formula; symmetry; case; method; remark; density of electronic states g(E) within roughly 0.4 eV on either side of the Fermi level [states/eV per atom]
Mo12Ir2PtAl; Pmm2; neutral H interstitial, 32-atom cell; HSE06; -; 0.658
CoRh7Al8; Fd-3m, #227; distant pair; LDA; -; 0.369
Pd3S4; Fd-3m; Se substituting for S, 1 in 32; HISS; -; 0.162
V15Rh; Pm-3m, #221; neutral rhodium-on-vanadium antisite defect (site 2 of 4), cell size N_atoms = 32; r²SCAN; -; 1.233
Pt5S5Se4Te; P3m1, #156; neutral selenium vacancy (site 4 of 4), cell size N_atoms = 45; rev-vdW-DF2; -; 0.288
Au3In4Sb2; P3m1, #156; zinc incorporated on the gold sublattice (next to 7 In and 1 Sb), substitution level 1/12; LDA; -; 0.360
ZrCoNiZn; I-4m2; -; BEEF-vdW; doubtful: the cells may differ in a second way, such as a distortion that only some of them made, so their differences needn't come from the stated change; 0.728
Pd5Sn2; C2/c, #15; bismuth incorporated on the tin sublattice, substitution level 1/8; r2SCAN+SOC; -; 0.385
TaW3N4; P-6m2, #187; oxygen incorporated on the nitrogen sublattice (next to 3 Ta and 3 W), substitution level 1/16; HSE06; doubtful: the cells may differ in a second way, such as a distortion that only some of them made, so their differences needn't come from the stated change; 0.256
Mg4IrRh3; R-3m, #166; neutral iridium vacancy, cell size N_atoms = 32; r²SCAN; -; 0.669
Y2Pt; Pnma, #62; gold incorporated on the platinum sublattice, substitution level 1/8; vdW-DF3-opt1; -; 0.934
Ta5B2P; Fmmm, #69; neutral tantalum vacancy (4-fold site), cell size N_atoms = 32; PBEsol; -; 0.322